compound & system & theory & remark & result \\
\hline
an O vacancy with added N near the interface of amorphous SiO2 on amorphous InGaZnO4 & 2.2 Å into the amorphous InGaZnO4 from interface 1 & HSE06 & one site in one model; a metastable level; the glass itself may hold the carrier; includes a wider rearrangement of the stack; this method missed its lab check & (+2/+1) charge transition level above the VBM of amorphous InGaZnO4 2.44 eV \\
interstitial O atom in the vicinity of the a-Al2O3/a-InGaZnO4 interface & 0.5 Å into the amorphous InGaZnO4 from interface 1, bonded to 1 O at charge +2, bonded to 2 Ga + 1 Zn at charge -2 & HISS & one site in one model; the same calculation in HSE06 missed its lab check & (+2/+1) charge transition level above the VBM of amorphous InGaZnO4 1.49 eV; (+1/0) charge transition level above the VBM of amorphous InGaZnO4 1.68 eV \\